DFT results

r2SCAN gives NaSrB₁₂ (Fm3̄m) a width of the transparency window above the lowest plasmon of 1.21 eV, a photon-energy span of the hyperbolic band of 0.00 eV, a C*_ab of 25, a lightness L* of 39, a CIELAB a* of -3 and a CIE b* of -25.

r2SCAN gives Co2FeAl (Fm-3m) a width of the transparency window above the lowest plasmon of 0.00 eV, a photon-energy span of the hyperbolic band of 0.00 eV, a C*_ab of 14, a lightness L* of 86, a CIELAB a* of -10 and a CIE b* of 9.

r2SCAN predicts that Zr₅N₆ (C2/m) has a width of the transparency window above the lowest plasmon of 0.33 eV, a photon-energy span of the hyperbolic band of 0.00 eV, a C*_ab of 23, a lightness L* of 46, a CIELAB a* of 2 and a CIE b* of -23.

r2SCAN gives 2H-tantalum disulphide (P6₃/mmc) a width of the transparency window above the lowest plasmon of 0.73 eV, a photon-energy span of the hyperbolic band of 0.65 eV, a C*_ab of 9, a lightness L* of 55, a CIELAB a* of 3 and a CIE b* of -8.

r2SCAN predicts that ordered PdIn₀.₅Al₀.₅ (Fm3̄m) has a width of the transparency window above the lowest plasmon of 0.00 eV, a photon-energy span of the hyperbolic band of 0.00 eV, a C*_ab of 36, a lightness L* of 67.1, a CIELAB a* of 36 and a CIE b* of 1.

r²SCAN+rVV10 gives ScHf₂N₃ (C2/m) a width of the transparency window above the lowest plasmon of 0.18 eV, a photon-energy span of the hyperbolic band of 0.00 eV, a C*_ab of 32, a lightness L* of 96, a CIELAB a* of -11 and a CIE b* of 30.

r2SCAN gives Sr₄Nb₃O₁₀ (I4/mmm) a width of the transparency window above the lowest plasmon of 2.73 eV, a photon-energy span of the hyperbolic band of 0.18 eV, a C*_ab of 68, a lightness L* of 38, a CIELAB a* of 63 and a CIE b* of 27.

r2SCAN gives TaNb₂WS₈ (Imm2) a width of the transparency window above the lowest plasmon of 0.00 eV, a photon-energy span of the hyperbolic band of 0.17 eV, a C*_ab of 9, a lightness L* of 61, a CIELAB a* of -2 and a CIE b* of -8.

r2SCAN predicts that LaTa₂O₆ (C2/m) has a width of the transparency window above the lowest plasmon of 2.92 eV, a photon-energy span of the hyperbolic band of 1.56 eV, a C*_ab of 5, a lightness L* of 44, a CIELAB a* of 5 and a CIE b* of 0.0.

r2SCAN gives La4HfN5 (I4) a width of the transparency window above the lowest plasmon of 0.63 eV, a photon-energy span of the hyperbolic band of 0.00 eV, a C*_ab of 4, a lightness L* of 54, a CIELAB a* of -1 and a CIE b* of -3.

r2SCAN gives Fe3Co3Si2 (R3m) a width of the transparency window above the lowest plasmon of 0.00 eV, a photon-energy span of the hyperbolic band of 0.00 eV, a C*_ab of 5, a lightness L* of 81, a CIELAB a* of -5 and a CIE b* of -1.

r2SCAN gives rubidium hexaboride (RbB₆) (Pm3̄m) a width of the transparency window above the lowest plasmon of 0.78 eV, a photon-energy span of the hyperbolic band of 0.00 eV, a C*_ab of 57, a lightness L* of 31, a CIELAB a* of 50 and a CIE b* of -28.

r2SCAN gives TiNbN₂ (P4/mmm) a width of the transparency window above the lowest plasmon of 0.00 eV, a photon-energy span of the hyperbolic band of 0.00 eV, a C*_ab of 12, a lightness L* of 94, a CIELAB a* of -2 and a CIE b* of 12.

r2SCAN predicts that Sc₃SiTe₂ (C2/m) has a width of the transparency window above the lowest plasmon of 0.00 eV, a photon-energy span of the hyperbolic band of 0.04 eV, a C*_ab of 4, a lightness L* of 68, a CIELAB a* of 3 and a CIE b* of 2.

r2SCAN predicts that Sr₃Nb₄O₁₂ (Im3̄m) has a width of the transparency window above the lowest plasmon of 2.39 eV, a photon-energy span of the hyperbolic band of 0.00 eV, a C*_ab of 25, a lightness L* of 18, a CIELAB a* of 5 and a CIE b* of -24.

r²SCAN+rVV10 predicts that Ca₂Ho₃Se₆ (C2/m) has a width of the transparency window above the lowest plasmon of 1.86 eV, a photon-energy span of the hyperbolic band of 0.03 eV, a C*_ab of 9, a lightness L* of 47, a CIELAB a* of 0.00 and a CIE b* of -9.

r2SCAN predicts that In₁₁S₁₆ (P4̄m2) has a width of the transparency window above the lowest plasmon of 1.79 eV, a photon-energy span of the hyperbolic band of 0.00 eV, a C*_ab of 7, a lightness L* of 53, a CIELAB a* of -1 and a CIE b* of -6.

r2SCAN gives Ca₄LaTe₅ (I4/mmm) a width of the transparency window above the lowest plasmon of 0.34 eV, a photon-energy span of the hyperbolic band of 0.36 eV, a C*_ab of 11, a lightness L* of 50, a CIELAB a* of 1 and a CIE b* of -11.

r2SCAN gives NaCl-type terbium monosulfide a width of the transparency window above the lowest plasmon of 0.00 eV, a photon-energy span of the hyperbolic band of 0.00 eV, a C*_ab of 27, a lightness L* of 92, a CIELAB a* of -5 and a CIE b* of 27.

r²SCAN+rVV10 predicts that CaY₃Se₄ (Cmmm) has a width of the transparency window above the lowest plasmon of 1.02 eV, a photon-energy span of the hyperbolic band of 0.00 eV, a C*_ab of 65, a lightness L* of 67, a CIELAB a* of 20 and a CIE b* of 62.

r2SCAN gives Rb2LaNb2O7 (Cmcm) a width of the transparency window above the lowest plasmon of 3.03 eV, a photon-energy span of the hyperbolic band of 0.96 eV, a C*_ab of 9, a lightness L* of 34, a CIELAB a* of -1 and a CIE b* of -9.

r2SCAN gives Y₆TaO₁₂ (R3̄) a width of the transparency window above the lowest plasmon of 0.00 eV, a photon-energy span of the hyperbolic band of 0.00 eV, a C*_ab of 4, a lightness L* of 34.5, a CIELAB a* of -1 and a CIE b* of -4.

r²SCAN+rVV10 predicts that Sc4TiN5 (I4/mmm) has a width of the transparency window above the lowest plasmon of 0.35 eV, a photon-energy span of the hyperbolic band of 0.00 eV, a C*_ab of 8, a lightness L* of 58, a CIELAB a* of -6 and a CIE b* of -5.

r2SCAN predicts that half-Heusler MnPtSn (F4̄3m) has a width of the transparency window above the lowest plasmon of 0.00 eV, a photon-energy span of the hyperbolic band of 0.00 eV, a C*_ab of 13, a lightness L* of 63, a CIELAB a* of -6 and a CIE b* of -11.

r2SCAN gives Li₃Ta₁₂O₃₁ (Pm) a width of the transparency window above the lowest plasmon of 2.82 eV, a photon-energy span of the hyperbolic band of 0.54 eV, a C*_ab of 3, a lightness L* of 45, a CIELAB a* of 0.00 and a CIE b* of -3.

r2SCAN gives ScTiN2 (R-3m) a width of the transparency window above the lowest plasmon of 0.00 eV, a photon-energy span of the hyperbolic band of 0.00 eV, a C*_ab of 5, a lightness L* of 51, a CIELAB a* of 5 and a CIE b* of 1.

r²SCAN+rVV10 predicts that CaY2O2 (I4/mmm) has a width of the transparency window above the lowest plasmon of 1.35 eV, a photon-energy span of the hyperbolic band of 0.29 eV, a C*_ab of 49, a lightness L* of 74, a CIELAB a* of -9 and a CIE b* of 48.

r²SCAN+rVV10 gives Y₅Se₇ (C2/m) a width of the transparency window above the lowest plasmon of 0.11 eV, a photon-energy span of the hyperbolic band of 0.54 eV, a C*_ab of 9, a lightness L* of 52, a CIELAB a* of -1 and a CIE b* of -9.

r2SCAN predicts that SrHf₃N₄ (R3̄m) has a width of the transparency window above the lowest plasmon of 0.46 eV, a photon-energy span of the hyperbolic band of 0.07 eV, a C*_ab of 69, a lightness L* of 78, a CIELAB a* of 13 and a CIE b* of 68.

r2SCAN gives AuGeTe (Pmn21) a width of the transparency window above the lowest plasmon of 0.00 eV, a photon-energy span of the hyperbolic band of 0.56 eV, a C*_ab of 3, a lightness L* of 78, a CIELAB a* of -3 and a CIE b* of 0.0.

r2SCAN predicts that InZr2Te4 (P2/m) has a width of the transparency window above the lowest plasmon of 0.00 eV, a photon-energy span of the hyperbolic band of 0.19 eV, a C*_ab of 9, a lightness L* of 59, a CIELAB a* of 9 and a CIE b* of -1.

r2SCAN predicts that Mg2Sn9O13 (C2/m) has a width of the transparency window above the lowest plasmon of 0.00 eV, a photon-energy span of the hyperbolic band of 1.02 eV, a C*_ab of 14, a lightness L* of 67.1, a CIELAB a* of -8 and a CIE b* of 12.